Task: estimate the HSE06@PBE result for BaCaZr2O6 (space group Imm2, orthorhombic).
Answer: calculated lowest direct bandgap 5.643 eV

Q: What does GGA-PBEsol give for a sheet of NbOI2 (remark: doubtful)?
A: The me* is 0.38 m₀.

Q: What does SevenNet-l3i5 (machine-learned potential) give for CeHf3Si4 (space group Pm, monoclinic) (uniaxially strained by -0.5% along [100])?
A: The average volume per atom is 18.4 Å^3/atom.

Task: estimate the r²SCAN result for ScInN2 (space group P4/mmm, tetragonal) (uniaxially strained by -0.5% along [110]).
Answer: lowest zone-centre optic mode frequency (negative when imaginary) 159.3 cm-1

Q: What does PET-MAD-S 1.6 (machine-learned potential) give for zinc blende SiGe?
A: The average volume per atom is 21.4 Å^3/atom.

Q: What does GGA-PBE give for Ti3NiO6 (space group R3, rhombohedral)?
A: The a is 5.053 Å, the lattice parameter c is 14.16 Å, the ρ_calc is 4.744 g cm⁻³ and the average nearest-neighbor distance is 1.942 Å.

Task: estimate the GGA-PBE result for Mo2Ru3 (space group R-3m, rhombohedral) (-2% equibiaxial strain in (10-10)).
Answer: density of states within about 0.2 eV of the Fermi energy 1.219 states/eV per atom, energy difference ΔE with respect to the unstrained lattice 18.90 meV/atom and average in-plane stress (σxx + σyy)/2 (tensile > 0) -10.44 GPa

Q: What does rev-vdW-DF2 give for B6N5P (space group P-62m, hexagonal)?
A: The calculated lowest direct bandgap is 1.086 eV.